[SCAN] FeTlS2 [C2/m] (remark: not the ground state; doubtful: it includes the strain energy of another functional's geometry): formation energy = -0.34 eV per atom
[r2SCAN] NaCdBi [F-43m]: formation energy = -0.32 eV per atom
[PET-MAD-S 1.6 (machine-learned potential)] Mg4ZnSe5 [R3m]: formation energy = -1.34 eV per atom
[optB88-vdW] AgCu2AsTe4 [I-42m] (remark: doubtful: it includes the strain energy of another functional's geometry): formation energy = 0.01 eV per atom
[r2SCAN] AlCuPtZr [F-43m]: formation energy = -0.81 eV per atom
[LDA] ilmenite-type magnesium metastannate (remark: doubtful: it includes the strain energy of another functional's geometry): formation energy = -2.48 eV per atom
[PET-MAD-S 1.6 (machine-learned potential)] Nb2VCN2 [I4/mmm]: formation energy = -1.01 eV per atom
[PET-MAD-S 1.6 (machine-learned potential)] In3BP2As2 [Amm2]: formation energy = -0.08 eV per atom
[PET-MAD-S 1.6 (machine-learned potential)] fluorite-type strontium difluoride: formation energy = -4.28 eV per atom [experiment: formation enthalpy -1217.1 kJ/mol, or -4.2049 eV/atom (298 K)]
[BEEF-vdW] Pb2Fe [P4_2/mnm] (remark: not the ground state; doubtful): formation energy = 0.47 eV per atom
[r2SCAN] Al4Ta2Ti [I4/mmm]: formation energy = -0.27 eV per atom
[RPA@r²SCAN] CoSrO6Cl [P312]: formation energy = -0.73 eV per atom
[LDA] Sr2SeH2 [I4/mmm]: formation energy = -1.37 eV per atom
[r2SCAN] CaSn3Te4 [Pm-3m]: formation energy = -0.67 eV per atom
[r2SCAN] Ca2N2Se [C2/c]: formation energy = -1.21 eV per atom
[WC] ZnTi3 [I4/mmm]: formation energy = -0.12 eV per atom
[LDA] Zn4PbS4Te [R3m] (remark: doubtful: it includes the strain energy of another functional's geometry): formation energy = -0.59 eV per atom
[LDA] Pt2Mo-type MoNi2 [Immm] (remark: doubtful: it includes the strain energy of another functional's geometry): formation energy = -0.12 eV per atom
[r2SCAN] zircon-type yttrium vanadate: formation energy = -3.30 eV per atom
[TM] GaAl2Bi3 [Imm2]: formation energy = 0.19 eV per atom
[HSE06] NbTiSi [P4/nmm]: formation energy = -0.64 eV per atom
[r2SCAN] SnNa2H6 [Fm-3m]: formation energy = 0.10 eV per atom
[r2SCAN] Mg5Se4Te [R3m]: formation energy = -1.37 eV per atom
[r²SCAN+D3(BJ)-ATM] VMgGe [P4/nmm]: formation energy = -0.31 eV per atom